DFT results

Calculations on Ba<sub>2</sub>Sr<sub>2</sub>P<sub>2</sub>O (space group No. 139) ((001)-plane biaxial strain: +2%) with RS-DDH yield a calculated band gap of 1.46 eV.
Calculations on ordered LiSr<sub>0.5</sub>Ca<sub>0.5</sub>Bi (space group No. 164) (constrained to the Li<sub>2</sub>SrCaSb<sub>2</sub> lattice) with PBE0 yield a calculated band gap of 1.43 eV.